Computed values

[PBEsol+D3(BJ)] (10-10)-oriented BiKTe2 surface [R-3m], 7.8 Å thick layer (remark: doubtful: it includes the strain energy of another functional's geometry): surface energy per unit area = 0.63 J m⁻²
[PET-OMAD-S (machine-learned potential)] In3Ga2P4Sb [R3m], (11-20) surface, 8.2 Å film: surface energy per unit area = 0.52 J m⁻²